Simulation summary

Ti2Si [Pnma] by r2SCAN meta-GGA → shortest Ti–Si bond length 2.54 Å
CaCu3Al2 [Cmcm] by r2SCAN meta-GGA → shortest Cu–Al bond length 2.46 Å, NN Cu–Cu separation 2.47 Å, shortest Ca–Cu bond length 3.06 Å